Q: What does r²SCAN give for tetragonal AlAu2Ir2Mn (P4mm)?
A: The net magnetic moment μ is 0.00 μB per atom.

Q: What does r²SCAN give for ErScNi (Pm) (remark: 4f moments left out)?
A: The net magnetic moment μ is 0.00 μB per atom.

Task: estimate the r²SCAN result for cubic AlBiSr2O6 (Fm-3m).
Answer: net magnetic moment μ 0.00 μB per atom

Task: estimate the r²SCAN result for orthorhombic Rh2Tm3Ge2 (Pbcm) (remark: 4f moments left out).
Answer: net magnetic moment μ 0.00 μB per atom

Q: What does r2SCANh give for triclinic Ti3Cu2O7 (P-1)?
A: The net magnetic moment μ is 0.00 μB per atom.

Q: What does r2SCAN+rVV10 give for tetragonal ScYLaSrO5Cl (P4/nmm)?
A: The net magnetic moment μ is 0.00 μB per atom.

Task: estimate the r2SCANh result for tetragonal MoNb10PdSr8Tl4O40 (P4/m).
Answer: net magnetic moment μ 0.00 μB per atom

Task: estimate the r²SCAN result for BaRh8Ga6Bi2 (Immm).
Answer: net magnetic moment μ 0.00 μB per atom

Q: What does r²SCAN give for CuZnSiP5 (I-4)?
A: The net magnetic moment μ is 0.00 μB per atom.

Task: estimate the LAK result for A15 AuZr3 (Pm-3n).
Answer: net magnetic moment μ 0.00 μB per atom

Task: estimate the r2SCAN+rVV10 result for orthorhombic Mo2TbCsO8 (Pccm) (remark: 4f moments left out).
Answer: net magnetic moment μ 0.00 μB per atom

Task: estimate the r2SCAN+rVV10 result for trigonal TaAl3Sr3Si2O14 (P321).
Answer: net magnetic moment μ 0.00 μB per atom

Task: estimate the r2SCAN+rVV10 result for rhombohedral HgBa2Na2Po2Te (R-3m).
Answer: net magnetic moment μ 0.00 μB per atom

Task: estimate the r²SCAN result for Ca26GeS27 (Fm-3m).
Answer: net magnetic moment μ 0.00 μB per atom

Q: What does r²SCAN give for CaSi4O9 (P321)?
A: The net magnetic moment μ is 0.00 μB per atom.

Q: What does HSE give for orthorhombic ZnTe2O6 (Pbcn)?
A: The net magnetic moment μ is 0.00 μB per atom.

Q: What does r²SCAN give for orthorhombic CaBa3O4 (Amm2)?
A: The net magnetic moment μ is 0.00 μB per atom.

Task: estimate the r²SCAN result for tetragonal Hf24Si7PoO64 (P-42m).
Answer: net magnetic moment μ 0.00 μB per atom

Task: estimate the r2SCANh result for CaCuP (P63/mmc).
Answer: net magnetic moment μ 0.00 μB per atom

Q: What does r2SCAN+U give for triclinic Ag3Ru2SbS6O24 (P1) (remark: the magnetic order is undecided)?
A: The net magnetic moment μ is 0.00 μB per atom.

Q: What does GGA-PBEsol give for monoclinic Al2Co4Be2O11 (C2/c)?
A: The net magnetic moment μ is 0.00 μB per atom.

Task: estimate the r²SCAN result for Y7TcSi8O28 (P1) (remark: the magnetic order is undecided).
Answer: net magnetic moment μ 0.09 μB per atom

Q: What does r2SCAN+rVV10 give for orthorhombic In2Ca5Sb6 (Pbam)?
A: The net magnetic moment μ is 0.00 μB per atom.

Q: What does r²SCAN give for cubic Sn8Ir3Ru (Pm-3m)?
A: The net magnetic moment μ is 0.00 μB per atom.

Q: What does r2SCAN+D4 give for trigonal Ga4Sb3Se4 (P312)?
A: The net magnetic moment μ is 0.00 μB per atom.

Task: estimate the HSE result for monoclinic CuNaO2 (C2/m).
Answer: net magnetic moment μ 0.00 μB per atom

Task: estimate the r²SCAN result for triclinic SnAlLiF8 (P-1).
Answer: net magnetic moment μ 0.00 μB per atom

Q: What does r2SCAN+rVV10 give for orthorhombic TiCs2S3 (Cmcm)?
A: The net magnetic moment μ is 0.00 μB per atom.

Q: What does r2SCANh give for triclinic ReTi2Cu6Cs3Te4Se8 (P1)?
A: The net magnetic moment μ is 0.00 μB per atom.

Q: What does r2SCAN+rVV10 give for monoclinic Nb2Sr5O10 (P21)?
A: The net magnetic moment μ is 0.00 μB per atom.

Task: estimate the r2SCAN+rVV10 result for MgThN2 (R-3m).
Answer: net magnetic moment μ 0.00 μB per atom

Task: estimate the r²SCAN result for orthorhombic WTa11TiSi3B14 (Pmmn).
Answer: net magnetic moment μ 0.00 μB per atom